Calculated properties

We ran PET-MAD-S 1.6 (machine-learned potential) on MgCdSe₂ (P3m1, #156) (remark: without LO-TO splitting) and found that its top optical phonon is 279 cm⁻¹.
We ran DFT-PBE on δ-WN (P-6m2) (remark: without LO-TO splitting) and found that its top optical phonon is 463 cm⁻¹.
When CdZnSe₂ (R3m, #160) (+1% biaxial strain in the (0001) plane) is calculated with Stillinger-Weber (force field) (remark: without LO-TO splitting), the top optical phonon is 314 cm⁻¹.
We ran optB88-vdW on WHfCN (P4/mmm) (remark: without LO-TO splitting) and found that its top optical phonon is 582 cm⁻¹.
When GeBiSbSe₄ (I4̄m2, #119) is calculated with DFT (LDA) (remark: without LO-TO splitting), the top optical phonon is 136 cm⁻¹.
We ran DFT (r2SCAN) on MnHg (Pm3̄m, #221) (on the lattice of MnPd) (remark: without LO-TO splitting) and found that its top optical phonon is 217 cm⁻¹.
We ran DFT-PBEsol on GaAl (R3̄m, #166) (remark: doubtful: the k-mesh, or the interpolation on it, may be too coarse; without LO-TO splitting) and found that its top optical phonon is 264 cm⁻¹.
We ran MACE-MPA-0 (machine-learned potential) on Sr₂HfTaO₆ (P4/mmm, #123) (remark: without LO-TO splitting) and found that its top optical phonon is 681 cm⁻¹.